Computed values

DD-RSH-CAM predicts that the chromium interstitial in ferroelectric orthorhombic HfO₂ (remark: a lower state may be missing; less sure for a partly filled d or f shell; this method missed its lab check) has a transition level above valence band (+1/0) of 5.59 eV and a transition level below conduction band (+1/0) of 1.52 eV.